Ga7AlN5P3 (P3m1) by DFT-PBEsol -> density of states N(E) averaged over approximately EF ± 0.4 eV 0.054 states/eV per atom